When NiZnGe$_6$N$_6$ (space group Fm-3m, No. 225) is calculated with HSE06, the calculated direct band gap is 0.992 eV and the harmonic average of the effective mass of holes over crystal directions is 1.025 m0.
When TlNiScF$_6$ (space group P312, No. 149) is calculated with PBEsol+DMFT, the largest local d moment surviving at long times in the paramagnet is 1.931 Bohr magnetons and the largest equal-time local magnetic moment of any d shell is 1.949 Bohr magnetons.
When FeSeO (space group P2$_1$/c, No. 14) (+2.4% isotropic strain within the (100) plane) is calculated with HSE06, the strain energy per atom is 13.48 meV per atom and the direction-averaged in-plane stress σ$_{ip}$ (positive for tension) is 7.154 GPa.
We ran optB88-vdW on Hf3Rh2CoAl3 (space group P-62m) and found that its DOS within ~0.2 eV of E$_F$ is 0.678 states/eV per atom.
We ran LDA on Hg$_2$Pb$_3$S$_4$Se (space group I-4m2, No. 119) (remark: doubtful: it includes the strain energy of another functional's geometry) and found that its E$_f$ is -0.29 eV/atom.
When TiSn$_3$S$_8$ (space group R-3m, No. 166) (-2% isotropic strain within the (11-20) plane) is calculated with r2SCAN, the calculated bandgap energy is 0.73 eV.
When ZrTiVN3 (space group P3m1) (-1.5% biaxial strain in the (11-20) plane) is calculated with r2SCAN, the ε$_{zz}$ (z normal to the (11-20) plane) is 1.200 %.
We ran WC on anti-Ruddlesden–Popper Ca$_4$Bi$_2$O and found that its harmonic average of the effective mass of holes over crystal directions is 0.176 m0.
We ran HSE06 on Mg$_4$IrPtAl$_2$ (space group P-6m2, No. 187) (pressure: 6 GPa) and found that its DOS within ~0.2 eV of E$_F$ is 0.327 states/eV per atom.
We ran PBEsol on Mn$_2$Pd$_3$Ni$_3$ (space group Pmmm, No. 47) and found that its calculated bandgap energy is 0.00 eV.
We ran LDA on CdSiP$_2$ (space group I-42d, No. 122) (+0.75% isotropic strain within the (001) plane) and found that its electron effective mass is 0.34 m0.
When ordered Cs$_{0.25}$Rb$_{0.25}$K$_{0.5}$SrBi (space group I4mm, No. 107) (+1.6% isotropic strain within the (001) plane) is calculated with GLLB-SC, the harmonic average of the effective mass of holes over crystal directions is 0.972 m0.
We ran rev-vdW-DF2 on Hg2Zn3Te5 (space group I-4m2) (-3% biaxial strain in the (001) plane) and found that its strain energy per atom is 8.984 meV per atom and its direction-averaged in-plane stress σ$_{ip}$ (positive for tension) is -1.565 GPa.
When HfFeCo$_4$ (space group F-43m, No. 216) is calculated with r2SCAN, the average volume per atom is 12.6 Å3/atom.
We ran LDA on ordered ZnS$_{0.5}$Se$_{0.25}$Te$_{0.25}$ (space group Pm, No. 6) (-2.4% isotropic strain within the (001) plane) and found that its electron effective mass is 0.14 m0.
When Ta$_5$W$_4$Ni (space group P4/mmm, No. 123) is calculated with PBEsol, the E$_f$ is -0.09 eV/atom.
When ordered Rb$_{0.5}$K$_{0.5}$Cu$_2$Cl$_2$I (space group Pm, No. 6) (+4.5% isotropic strain within the (100) plane) is calculated with r2SCAN0, the calculated bandgap energy is 4.34 eV.
We ran EAM (force field) on PtCu$_5$Al$_4$ (space group P3m1, No. 156) (biaxially strained by -3.6% in the (0001) plane, cell otherwise fixed) and found that its strain energy per atom is 23.79 meV per atom and its direction-averaged in-plane stress σ$_{ip}$ (positive for tension) is -7.819 GPa.
We ran BEEF-vdW on GePtS$_2$Te$_2$ (space group P-3m1, No. 164) and found that its E$_f$ is -0.20 eV/atom.
We ran vdW-DF-C09 on Sr2SiO4 (space group I4/mmm) and found that its E$_f$ is -3.17 eV/atom. As measured, Sr2SiO4 (phase not stated) has a formation enthalpy of -549.99 kcal/mol (298 K).
We ran HLE17 on GeMg$_4$O$_5$ (space group I4/mmm, No. 139) and found that its median photon energy hν for optical transitions is 5.157 eV.
When CSe$_2$ (space group P-3m1, No. 164) is calculated with r2SCAN+rVV10, the average volume per atom is 16.8 Å3/atom.
We ran r2SCAN+D3(BJ) on Ta$_2$SiSeTe (space group P3m1, No. 156) and found that its average volume per atom is 21.6 Å3/atom.
We ran PBEsol on WMoRuCo$_5$ (space group C2, No. 5) (-2.4% axial strain along [010] at fixed cross-section) and found that its DOS within ~0.4 eV of E$_F$ is 0.883 states/eV per atom, its strain energy per atom is 11.70 meV per atom and its axial stress under uniaxial loading (tensile positive) is -13.90 GPa.
When LiCuIn$_2$Se$_2$S$_2$ (space group C2, No. 5) is calculated with PET-OMAD-S+D3(BJ) (machine-learned potential) (remark: without LO-TO splitting), the highest optical phonon frequency at Γ is 429 cm-1.
When TiWRu$_3$Co$_2$Ni (space group I2$_1$2$_1$2$_1$, No. 24) (pressure: 8 GPa) is calculated with PBEsol, the DOS within ~0.4 eV of E$_F$ is 0.949 states/eV per atom.
When SrPtCuGa$_2$ (space group P4/nmm, No. 129) (+1% isotropic strain within the (001) plane) is calculated with PET-MAD-S 1.6 (machine-learned potential), the average volume per atom is 19.5 Å3/atom.
We ran Stillinger-Weber (force field) on Hg$_6$S$_4$SeTe (space group P3m1, No. 156) (uniaxial strain ∥ [11-20]: -3%) and found that its average volume per atom is 26.6 Å3/atom.
When ordered Ga$_{0.5}$In$_{0.5}$P (space group P3m1, No. 156) is calculated with PBEsol, the average volume per atom is 22.7 Å3/atom.
When Ti4PdCu (space group Cmmm) is calculated with optB88-vdW (remark: doubtful: it includes the strain energy of another functional's geometry), the E$_f$ is -0.29 eV/atom.
We ran r2SCAN+D3(BJ) on C$_2$As$_2$F$_{12}$N$_2$Te$_4$ (space group P2$_1$/c, No. 14) (pressure: 8 GPa) and found that its longest C–neighbour distance in the first coordination sphere is 1.155 Å and its relative change in volume ΔV/V$_0$ is -21.38 %.
We ran r2SCAN+D3(BJ) on Sb2AsTe2 (space group C2/m) and found that its D$_{calc}$ is 6.273 g cm⁻³, its mean NN distance is 2.722 Å, its a is 11.81 Å, its lattice parameter b is 4.173 Å, its c is 13.57 Å and its lattice parameter β (conventional cell) is 114.7 °.